Simulation summary

GGA-PBEsol run on Pb2Cd2SSe3 in Pm, under +2.4% shear between [001] and [010] finished: calculated lowest direct bandgap = 0.436 eV